With GGA-PBEsol, we obtain for Cd2Hg2ZnSe5 [Imm2] a D_calc of 6.627 g/cc, a mean nearest-neighbour distance of 2.587 Å, a length of lattice vector a of 4.243 Å, a b lattice parameter of 4.246 Å, a length of lattice vector c of 30.21 Å and an average of the 4 shortest interatomic distances from the Se site of 2.607 Å.
With r²SCAN, we obtain for NiAg2In [P3m1] (at 8 GPa) an atomic volume of 15.8 Å³ per atom.
With LDA, we obtain for O3SiZn ilmenite (remark: doubtful: it includes the strain energy of another functional's geometry) a ΔE (vs. Cm phase) of -210.4 meV per atom.
Calculations on C40 NbSi2 (-3.6% biaxial strain in the (0001) plane) with r²SCAN yield a DOS within ~0.2 eV of EF of 0.417 states/eV per atom, a strain energy per atom of 55.48 meV per atom and a mean biaxial stress (tension positive) of -17.43 GPa.
Calculations on delafossite-type CuN2Ta (-1.6% biaxial strain in the (10-10) plane) with GLLB-SC yield a reciprocal of the direction-averaged inverse hole effective mass of 0.418 mₑ.
With PET-OMat-S+D3(BJ) (machine-learned potential), we obtain for LiGaCl4 [C2/m] (+3% uniaxial strain along [010], other dimensions held) a strain energy per atom of 3.761 meV per atom and a stress along the uniaxial loading direction (positive for tension) of 1.825 GPa.
With GW (G0W0 from PBE), we obtain for CdLiO4P [I-4, no. 82] a calculated energy gap of 5.49 eV.
Calculations on Cu6TaW [P4/mmm, no. 123] with GGA-PBEsol yield a DOS within ~0.2 eV of EF of 0.569 states/eV per atom.
Calculations on As2In3P [P3m1, no. 156] with PET-OMAD-S (machine-learned potential) yield a heat of formation of -0.19 eV/atom.
Calculations on AsBaNi2P [I4mm, no. 107] (+1% biaxial strain in the (001) plane) with GGA-PBEsol yield a strain energy per atom of 0.946 meV per atom and a mean biaxial stress (tension positive) of 0.944 GPa.
With WC, we obtain for GeN2Zn [R-3m, no. 166] a calculated Eg (direct) of 0.879 eV. Experiment gives GeN2Zn (Pna21) a band gap of 3.4 eV (photoluminescence).
With r²SCAN, we obtain for Ga2YN3 [Immm] a heat of formation of -0.66 eV/atom.